Q: What does r2SCAN+rVV10 give for the reaction Mo(CO)6 → Mo(CO)5* + CO* at a full inhibitor layer of hexanethiol (bound by HexSH → C6H13* + S* + ½ H2; 2.6 per nm²) on clean molybdenum (110) surface (simulation cell cross-section 1.54 nm²) (remark: other bonds change too; the inhibitors move aside, over an unknown barrier)?
A: The reacting Mo-C distance at the transition state (shorter of two) is 1.95 Å, the reacting Mo-C distance at the transition state (longer of two) is 2.69 Å and the reacting Mo-Mo distance at the transition state is 2.86 Å.